Computed values

| Compound | Case | Theory | Remark | Result |
|---|---|---|---|---|
| clean Mo(110) | reaction MoO2Cl2 → MoO2Cl* + Cl* at a full inhibitor layer of (diethylamino)trimethylsilane (bound by SiMe3(NEt2) → C4H10N* + SiC3H9*; 1.3 per nm²), lateral cell area 1.54 nm², under 10 Pa of gas | transition-state theory on optB88-vdW//r2SCAN+rVV10 | not checked against measurements; a lower path may exist; from a constrained structure, not a true saddle; the inhibitors move aside, over an unknown barrier; the top may be a constrained point on the way into the layer; with estimated vibrations | log10(r_net / s⁻¹) per site at 250 °C, competing reactions neglected 3.2; log10(r_net / s⁻¹) per site at 400 °C, competing reactions neglected 2.4; log10(r_net / s⁻¹) per site at 550 °C, competing reactions neglected 1.9 |
| clean Ru(0001) | reaction Ru(tmm)(CO)3 → Ru(tmm)(CO)2* + CO* (Ru(tmm)(CO)3 = tricarbonyl(trimethylenemethane)ruthenium) at a full inhibitor layer of 2,2,6,6-tetramethyl-3,5-heptanedione (enol) (bound by Hthd → C11H19O2* + ½ H2; 1.9 per nm²), less one molecule per cell,, lateral cell area 1.57 nm², under 10 Pa of gas | transition-state theory on optB88-vdW//r2SCAN+rVV10 | not checked against measurements; the inhibitors move aside, over an unknown barrier; with estimated vibrations | log10(r_net / s⁻¹) per site at 150 °C, competing reactions neglected 4.2; log10(r_net / s⁻¹) per site at 250 °C, competing reactions neglected 4.2; log10(r_net / s⁻¹) per site at 350 °C, competing reactions neglected 4.1 |
| amorphous Si3N4 with 4.3 NH2 and 4.3 NH per nm² | reaction [C6H5S]* + HfCp(NMe2)3 → NMe2* + [C6H5S]Hf(C5H5)(NMe2)2 (HfCp(NMe2)3 = (cyclopentadienyl)tris(dimethylamido)hafnium) at a full inhibitor layer of benzenethiol (bound by PhSH + NH2* → C6H5S* + NH3; 3.4 per nm²), 1.16 nm² cell, gas at 10 Pa | transition-state theory on optB88-vdW//r2SCAN+rVV10 | not checked against measurements; from a constrained structure, not a true saddle; its edge-sharing tetrahedra may be unusually reactive; one patch of a glass that a learned potential made; the final products' energy is unknown; the slab has a lower form; with estimated vibrations | log10(r_net / s⁻¹) per site at 150 °C, competing reactions neglected -61.3; log10(r_net / s⁻¹) per site at 250 °C, competing reactions neglected -50.4; log10(r_net / s⁻¹) per site at 350 °C, competing reactions neglected -43.0 |
| amorphous SiO2 film surface with an areal OH density of 4.1/nm² | reaction OH* + CF3C2H4SH → C3H4F3S* + H2O, lateral cell area 1.45 nm², under 10 Pa of gas | transition-state theory on rev-vdW-DF2//r2SCAN+rVV10 | this method missed its lab check on sticking probabilities; an unconfirmed saddle; one patch of a glass that a learned potential made; the slab has a lower form; with estimated vibrations | log10(r_net / s⁻¹) per site at 150 °C, competing reactions neglected -10.5; log10(r_net / s⁻¹) per site at 250 °C, competing reactions neglected -8.7; log10(r_net / s⁻¹) per site at 350 °C, competing reactions neglected -7.5; log10(r_net / s⁻¹) per site at 450 °C, competing reactions neglected -6.6 |
| clean W(110) | reaction HfI4 → HfI3* + I* at a full inhibitor layer of bis(dimethylamino)dimethylsilane (bound by SiMe2(NMe2)2 → SiC4H12N* + C2H6N*; 1.3 per nm²), less one molecule per cell,, lateral cell area 1.48 nm², under 10 Pa of gas | transition-state theory on optB88-vdW//r2SCAN+rVV10 | not checked against measurements; the product can fall back, so it assumes a further step that takes 1 s; with estimated vibrations | log10(r_net / s⁻¹) per site at 150 °C, competing reactions neglected 3.9; log10(r_net / s⁻¹) per site at 250 °C, competing reactions neglected 3.7; log10(r_net / s⁻¹) per site at 350 °C, competing reactions neglected 3.4 |
| aminated m-HfO2(001) with 3.8 bridging NH2/nm² and 3.8 bridging OH/nm² | reaction aniline → NHPh* + H* (by N-H scission), lateral cell area 1.06 nm², under 10 Pa of gas | transition-state theory on optB88-vdW//r2SCAN+rVV10 | r2SCAN+rVV10 missed its lab check on sticking probabilities; the product can fall back, so it assumes a further step that takes 1 s; the slab has a lower form; with estimated vibrations | log10(r_net / s⁻¹) per site at 150 °C, competing reactions neglected -7.9; log10(r_net / s⁻¹) per site at 250 °C, competing reactions neglected -9.1; log10(r_net / s⁻¹) per site at 350 °C, competing reactions neglected -9.8; log10(r_net / s⁻¹) per site at 450 °C, competing reactions neglected -10.3 |
| amorphous Al2O3 film surface with an areal OH density of 7.2/nm² | reaction C5H15N2OSi* + H* → C5H16N2OSi at a full inhibitor layer of tris(dimethylamino)(methyl)silane (bound by SiMe(NMe2)3 + H* → SiC5H15N2* + C2H7N; 1.8 per nm²), 1.11 nm² surface unit cell | transition-state theory on rev-vdW-DF2//r2SCAN+rVV10 | r2SCAN+rVV10 missed its lab check on layers' densities and losses; one patch of a glass that a learned potential made; the slab has a lower form | log10(r_net / s⁻¹) per site at 150 °C, competing reactions neglected 1.4; log10(r_net / s⁻¹) per site at 250 °C, competing reactions neglected 5.0; log10(r_net / s⁻¹) per site at 350 °C, competing reactions neglected 7.4; log10(r_net / s⁻¹) per site at 450 °C, competing reactions neglected 9.1 |
| clean Cu(111) | reaction Hf(NEtMe)4 → C12H31HfN4* + H* (by C-H scission; Hf(NEtMe)4 = tetrakis(ethylmethylamido)hafnium) at a full inhibitor layer of 3-hexyne (bound by hexyne → C6H9* + ½ H2; 2.7 per nm²), lateral cell area 1.48 nm², under 10 Pa of gas | transition-state theory on optB88-vdW//r2SCAN+rVV10 | not checked against measurements; a product has no bond to the surface, and might desorb; an unconfirmed saddle; assumes that the H is carried off; the inhibitors move aside, over an unknown barrier; with estimated vibrations | log10(r_net / s⁻¹) per site at 150 °C, competing reactions neglected -10.5; log10(r_net / s⁻¹) per site at 250 °C, competing reactions neglected -9.3; log10(r_net / s⁻¹) per site at 350 °C, competing reactions neglected -8.5 |